{"compound": "PtBe4Al", "space_group": "P-6m2", "method": "DFT (r2SCAN)", "K0 [GPa]": 150}